* orthorhombic Pb$_{2}$SbF$_{7}$ (Fmm2, no. 42): r2SCAN energy of formation -2.53 eV/atom
* monoclinic Zr$_{4}$TiC$_{2}$N$_{3}$ (C2/m, no. 12): r2SCAN net moment 0.00 μB/atom
* rhombohedral Bi$_{2}$(SeO$_{4}$)$_{3}$ (R$\bar{3}$, no. 148): r2SCAN density 4.39 g/cm³, energy above competing phases 17 meV/atom, cohesive energy 3.60 eV/atom
* monoclinic Rb$_{2}$PbSe$_{3}$ (C2/m, no. 12): r²SCAN+rVV10 net moment 0.00 μB/atom